crystal & case & method & remark & result \\
\hline
HfCl4 adsorbed on the clean Ta(110) surface & molecular adsorption, coverage 0.81 nm⁻² & rev-vdW-DF2 & partly dissociated, with a bond stretched by over 18% & shortest bond from adsorbate Hf to surface Ta 2.77 Å \\
Hf(OMe)4 adsorbed on bare θ-TaN(0001), ending in Ta & molecular adsorption, coverage 1.12 nm⁻² & r²SCAN+rVV10 & partly dissociated, with a bond stretched by over 18%; the surface is metastable, as it has a lower form & shortest bond from adsorbate Hf to surface Ta 2.85 Å; shortest bond from adsorbate C to surface Ta 2.78 Å; shortest bond from adsorbate O to surface Ta 2.14 Å; shortest bond from adsorbate H to surface Ta 2.15 Å; largest Δr(Hf–O) upon adsorption 0.383 Å; largest Δr(C–O) upon adsorption 0.053 Å \\